Computed values

Crystal  Symmetry  Case  Theory  Remark  Thermopower S with 1e+18 carriers/cm³ at 900 K [μV/K]  Thermopower S with 1e+19 carriers/cm³ at 900 K [μV/K]  Thermopower S with 1e+20 carriers/cm³ at 900 K [μV/K]  Thermopower S with 1e+21 carriers/cm³ at 900 K [μV/K]
VSbO2F6  #2  holes  r2SCAN + spin-orbit coupling  The holes are so heavy that they may hop rather than move in bands, which the calculation assumes  807  608  410  208
gurimite (barium orthovanadate)  -  holes  r2SCAN + spin-orbit coupling  -  853  654  456  260